{"compound": "ordered Ba0.5Sr0.5Te", "space_group": "R3m", "method": "DFT-HSE06", "electron effective mass [m_e]": 0.48}
{"compound": "rutile GeO2", "space_group": "P42/mnm", "system": "Te substituting for Ge, 6.25% Te", "method": "DFT-HSE06", "theoretical widest DOS gap near the Fermi level E_F [eV]": 1.980, "theoretical energy gap between occupied and unoccupied states [eV]": 1.980, "measured": "undoped GeO2 (rutile, P42/mnm): band gap = 4.6 eV"}
{"compound": "Bi2Se3O10", "space_group": "C2/c", "system": "In atom occupying a Bi lattice site (In(Bi)), substituted fraction x = 1/4", "method": "PBEsol+U", "theoretical widest DOS gap near the Fermi level E_F [eV]": 3.121, "theoretical energy gap between occupied and unoccupied states [eV]": 3.121}
{"compound": "delta-Al3Ni2", "space_group": "P-3m1", "system": "(11-20) surface plane, 8.0 Å slab", "method": "r2SCAN+rVV10", "theoretical energy gap [eV]": 0.00}